DFT results

Q: What does DFT (r2SCAN) give for Mo at the Σ11 STGB (boundary plane (113), tilt axis [1-10]) in fcc Cu (substitutional at Cu site, 3.14 solute atoms/nm²)?
A: The shortest Mo-Cu distance is 2.56 Å, the Bader charge of the Mo solute is 0.58 e and the expansion normal to the boundary, relative to the clean one is 0.09 Å.